compound, space group, system, functional, remark, surface energy [J/m^2]
V2Mo6MnFe, R3m, (10-14) surface, r2SCAN, -, 3.0
Al6Sb4Te3, R3, (21-34) surface, r²SCAN+rVV10, may be polar, 0.7
(110) Hf₆InSb surface, Pm3̄, -, r2SCAN, -, 1.7
(101) chalcopyrite In₀.₅Ga₀.₅Sb surface, -, -, r²SCAN+rVV10, -, 0.7
Sr3V2O8, R-3m, (01-15) surface, r2SCAN, -, 0.8
(011̄5) Sc₇As₄Te₃ surface, R3̄m, -, PBEsol, -, 1.0
(101̄) Bi₄As₃Te surface, Pm, -, r²SCAN+rVV10, -, 0.4
(100) Lu₂MoO₆ surface, C2/c, -, r²SCAN+U, -, 1.0
(101̄3) MoSi₂ surface, P6₂22, -, r2SCAN, -, 2.4
AgCu4CdSn2Te4Se4, P-42m, (101) surface, PBEsol, -, 0.4
Ni3N, P6322, "(0001) surface, no spin", r2SCAN, -, 2.0
(210) beta-MnO₂ surface, P4₂/mnm, -, r2SCAN, may be polar, 1.5
(001) CuAsTeSe surface, P2₁/m, -, r2SCAN, -, 0.1
(112̄) ordered Hf₀.₇₅Ti₀.₂₅O₂ surface, P1̄, -, r2SCAN, -, 1.3
(211) Ga₂SiPo surface, I4̄2d, -, r²SCAN+rVV10, -, 0.8
(001) HfZrSb surface, Pnma, -, r2SCAN, -, 1.5